Computed values

r2SCAN meta-GGA run on Cu(Zn) alloy at 650 K finished: ΔG_seg (bulk → GB) = -0.135 eV, lowest site segregation energy ΔE_seg = -0.183 eV, lattice volume expansion per solute atom = 1.905 Å3
r2SCAN meta-GGA run on Ni(In) alloy at 550 K finished: ΔG_seg (bulk → GB) = -0.766 eV, lowest site segregation energy ΔE_seg = -1.077 eV, lattice volume expansion per solute atom = 8.684 Å3
r2SCAN meta-GGA run on Ir(B) alloy at 650 K finished: ΔG_seg (bulk → GB) = -1.648 eV, lowest site segregation energy ΔE_seg = -1.790 eV, lattice volume expansion per solute atom = 8.700 Å3
r2SCAN meta-GGA run on Au(Sb) alloy at 600 K finished: ΔG_seg (bulk → GB) = -0.408 eV, lowest site segregation energy ΔE_seg = -0.535 eV, lattice volume expansion per solute atom = 7.195 Å3